Formula & Case & Method & Remark & Result \\
\hline
a-InGaZnO$_4$ at a low density of 4.75 g/cm³ & O atom (bonded to 1 Ga and 2 Zn; 3.46 Å from the defect) at an O vacancy (charge 0; the missing O was bonded to 2 In and 1 Zn; nearest metals Zn at 1.6 Å, In at 1.9 Å, In at 2.5 Å, Ga at 3.0 Å and Ga at 3.5 Å) & HSE06 on r2SCAN geometries & such values missed their lab check; a learned potential made the glass & quadrupole coupling C_Q of ¹⁷O 4.92 MHz \\
Ga-Zn-O in the amorphous phase (Ga:Zn at. ratio 1:1) & O atom (bonded to 2 Ga and 1 Zn; 3.49 Å from the defect) at interstitial H (charge -1; as a hydroxyl; nearest metals Zn at 2.3 Å, Ga at 2.3 Å, Ga at 2.5 Å, Ga at 3.2 Å and Zn at 3.3 Å) & r2SCAN meta-GGA & such values missed their lab check; a learned potential made the glass; it may ionize in a larger cell; metals trap two of the electrons, and in HSE06 such forms are almost never as stable as charge +1; includes a lasting rearrangement of the glass & quadrupole coupling C_Q of ¹⁷O 4.95 MHz; field-gradient asymmetry η 0.41 \\
In-Ga-Zn oxide (amorphous, 10:1:1 metal atomic ratio) & O atom (neighbours In at 2.06 Å (which has 5 O), In at 2.08 Å (4 O), In at 2.11 Å (5 O); 2.64 Å from the defect) at interstitial H (charge -1; as H on metal; nearest metals In at 1.9 Å, In at 2.2 Å, In at 2.6 Å, In at 3.2 Å and In at 3.3 Å) & LAK on r2SCAN geometries & such values missed their lab check; a learned potential made the glass; usually not the lowest form at this charge & quadrupole coupling C_Q of ¹⁷O 5.10 MHz; field-gradient asymmetry η 0.79 \\
Ga-Zn-O in the amorphous phase (Ga:Zn at. ratio 2:1) & O atom (neighbours Ga at 1.90 Å (which has 5 O), Ga at 1.91 Å (3 O), Zn at 1.95 Å (4 O); 2.38 Å from the defect) at an O vacancy holding one H (charge -1; as H on metal; the missing O was bonded to 2 Ga and 1 Zn; nearest metals Ga at 1.4 Å, Zn at 1.5 Å, Ga at 2.1 Å, Zn at 3.1 Å and Ga at 3.3 Å) & LAK on r2SCAN geometries & such values missed their lab check; a learned potential made the glass; metals trap two of the electrons, and in HSE06 such forms are almost never as stable as charge +1 & quadrupole coupling C_Q of ¹⁷O 5.77 MHz; field-gradient asymmetry η 0.09 \\
In-Ga-O in the amorphous phase (In:Ga at. ratio 1:1) & O atom (bonded to 3 In and 1 Ga; to 2 In and 1 Ga without the defect; 3.25 Å from the defect) at interstitial H (charge -1; as a hydroxyl; nearest metals In at 2.6 Å, In at 2.7 Å, Ga at 2.8 Å, In at 2.8 Å and In at 3.0 Å) & HSE06 on r2SCAN geometries & such values missed their lab check; a learned potential made the glass; the structure isn't a minimum in HSE06; metals trap two of the electrons, and in HSE06 such forms are almost never as stable as charge +1; includes a lasting rearrangement of the glass & quadrupole coupling C_Q of ¹⁷O -2.19 MHz \\
amorphous In-Ga-Zn oxide (In:Ga:Zn = 5:1:3) & O atom (bonded to 4 In at 2.12 to 2.29 Å), defect-free, quenched sample 4 & HSE06 on r2SCAN geometries & such values missed their lab check; a learned potential made the glass & quadrupole coupling C_Q of ¹⁷O 4.31 MHz \\
In-Ga-Zn oxide (amorphous, 4:1:1 metal atomic ratio) & O atom (bonded to 2 In and 1 Ga at 1.90 to 2.19 Å), defect-free, melt-quenched sample 2 & LAK on r2SCAN geometries & such values missed their lab check; a learned potential made the glass & quadrupole coupling C_Q of ¹⁷O 4.25 MHz \\
In-Ga-Zn oxide (amorphous, 4:2:3 metal atomic ratio) & O atom (bonded to 3 In and 1 Zn at 2.02 to 2.20 Å), defect-free, melt-quenched sample 1 & r2SCAN with semicore states & such values missed their lab check; a learned potential made the glass; the sign means little, as η is near 1 & quadrupole coupling C_Q of ¹⁷O 2.87 MHz \\